CaGaGeH in P3m1; PBE (remark: doubtful); average nearest-neighbor distance 2.103 Å
CrO3 in Ama2; r²SCAN+D3(BJ) (remark: doubtful); average nearest-neighbor distance 1.627 Å; minimum first-shell distance around Cr 1.584 Å
KNbCl6 in F-43m, +2.4% biaxial strain in the (001) plane, other dimensions held; PBE+D3(BJ); average nearest-neighbor distance 2.512 Å; minimum first-shell distance around K 3.511 Å; maximum distance from K to its first-shell neighbors 3.554 Å
ordered GaTe$_{0.5}$Se$_{0.5}$ in P$\bar{3}$m1, +2% (0001) biaxial strain, out-of-plane dimension fixed; PBE+D3(BJ); average nearest-neighbor distance 2.533 Å; minimum first-shell distance around Se 2.553 Å; maximum distance from Se to its first-shell neighbors 2.553 Å
Y$_2$AuCuSb$_4$ in P$\bar{4}$m2, +3% (001) biaxial strain, out-of-plane dimension fixed; PBEsol; average nearest-neighbor distance 2.980 Å; minimum first-shell distance around Cu 2.784 Å; maximum distance from Cu to its first-shell neighbors 3.314 Å
Ti$_{12}$BCSi$_4$ in P$\bar{6}$2m, +1.6% (0001) biaxial strain, out-of-plane dimension fixed; PBE; average nearest-neighbor distance 2.500 Å; minimum first-shell distance around Si 2.663 Å; maximum distance from Si to its first-shell neighbors 2.684 Å
tungsten(IV) sulfide in P6$_3$/mmc, +3% uniaxial deformation along [11$\bar{2}$0], cell otherwise fixed; PBE+D3(BJ); average nearest-neighbor distance 2.405 Å; minimum first-shell distance around S 2.405 Å; maximum distance from S to its first-shell neighbors 2.425 Å
ordered CuIn$_{0.5}$Al$_{0.5}$Te$_2$ in I$\bar{4}$, +2.4% uniaxial deformation along [110], cell otherwise fixed; PBEsol; average nearest-neighbor distance 2.611 Å; minimum first-shell distance around Te 2.565 Å; maximum distance from Te to its first-shell neighbors 2.824 Å
Fe$_3$Pt$_3$Pd$_2$Ni$_4$ in Pmm2, shear strain of +2.25% between the [010] and [100] directions; PBE; average nearest-neighbor distance 2.570 Å; minimum first-shell distance around Fe 2.482 Å; maximum distance from Fe to its first-shell neighbors 2.774 Å
D03 Fe$_3$Ga in Fm$\bar{3}$m, cell parameters taken from Fe$_3$Al; PBE; average nearest-neighbor distance 2.485 Å; average nearest-neighbor distance at the 8-coordinate Ga site 2.485 Å
ordered Mg$_{0.5}$Zn$_{0.5}$Br$_2$, sheet, cell parameters taken from MgCdBr$_4$; PBEsol; average nearest-neighbor distance 2.652 Å; thickness excluding van der Waals radii 2.892 Å; average nearest-neighbor distance at the 6-coordinate Zn site 2.645 Å
PdNiIn$_3$ in P3m1, +1.5% uniaxial deformation along [0001], cell otherwise fixed; PBEsol; average nearest-neighbor distance 2.702 Å; minimum first-shell distance around In 2.647 Å; maximum distance from In to its first-shell neighbors 3.318 Å
Y2Ni3PCl in R3m, +2% uniaxial strain along [0001], other dimensions held; PBE; average nearest-neighbor distance 2.400 Å; minimum first-shell distance around Y 2.728 Å; maximum distance from Y to its first-shell neighbors 3.204 Å
Sn$_6$C$_5$ in C2/m, shear strain of +6.75% between the [010] and [001] directions; PBEsol; average nearest-neighbor distance 2.330 Å; minimum first-shell distance around C 2.316 Å; maximum distance from C to its first-shell neighbors 2.480 Å
ordered Sn$_{0.5}$Si$_{0.5}$O$_2$ in P2, +2% (001) biaxial strain, out-of-plane dimension fixed; PBEsol; average nearest-neighbor distance 1.717 Å; minimum first-shell distance around O 1.616 Å; maximum distance from O to its first-shell neighbors 1.941 Å
orthorhombic magnesium germanium nitride in Pna2$_1$, +3% (001) biaxial strain, out-of-plane dimension fixed; PBEsol; average nearest-neighbor distance 1.947 Å; minimum first-shell distance around N 1.877 Å; maximum distance from N to its first-shell neighbors 2.172 Å
ordered BaSn$_{0.5}$Ge$_{0.5}$Te$_2$, sheet; LDA; average nearest-neighbor distance 3.012 Å; thickness excluding van der Waals radii 9.872 Å; lattice constant a 4.493 Å; b-axis length 4.848 Å; mean distance between the Te site and its first-shell neighbors 3.207 Å
Na2KS3 in Amm2, +2.25% uniaxial strain along [100], other dimensions held; PBE; average nearest-neighbor distance 2.568 Å; minimum first-shell distance around S 2.142 Å; maximum distance from S to its first-shell neighbors 2.155 Å
WTe2, sheet, +1.5% biaxial strain in its plane; PBE; average nearest-neighbor distance 2.753 Å; thickness excluding van der Waals radii 3.594 Å; minimum first-shell distance around W 2.753 Å; maximum distance from W to its first-shell neighbors 2.753 Å
PtCu2 in P-3m1, on the lattice of PtNi2; PBEsol; average nearest-neighbor distance 2.497 Å; average nearest-neighbor distance at the 12-coordinate Cu site 2.576 Å
rutile manganese(IV) oxide, shear strain of +6.75% between the [100] and [001] directions; PBEsol; average nearest-neighbor distance 1.848 Å; minimum first-shell distance around Mn 1.848 Å; maximum distance from Mn to its first-shell neighbors 1.888 Å
Sc5In3N8 in Pmm2, +2.4% uniaxial strain along [010], other dimensions held; PBE; average nearest-neighbor distance 2.269 Å; minimum first-shell distance around N 2.219 Å; maximum distance from N to its first-shell neighbors 2.420 Å
B$_6$N$_5$P in Cm, +2% (010) biaxial strain, out-of-plane dimension fixed; r2SCAN; average nearest-neighbor distance 1.619 Å; minimum first-shell distance around P 1.806 Å; maximum distance from P to its first-shell neighbors 1.879 Å
ordered In$_{0.75}$Ga$_{0.25}$S in P3m1, cell parameters taken from In$_3$GaSe$_4$; PBE+D3(BJ); average nearest-neighbor distance 2.534 Å; average nearest-neighbor distance at the 3-coordinate S site 2.534 Å